Calculated properties

Crystal  Space group  Functional  Exfoliation energy per unit area at the RPA level [meV/Å^2]
CdCl6Hf  P-31c  the RPA on parting layers (on PBEsol's orbitals, with r2SCAN+rVV10's spacing and relaxation)  9.9
tetradymite (Bi2STe2)  R-3m  the RPA on parting layers (on PBEsol's orbitals, with r2SCAN+D4's spacing and relaxation)  18.2
S3SbSc  P2_1/m  the RPA on parting layers (on PBEsol's orbitals, with r2SCAN+D4's spacing and relaxation)  15.1
β-BrNZr  -  the RPA on parting layers (on PBEsol's orbitals, with r2SCAN+D4's spacing and relaxation)  12.8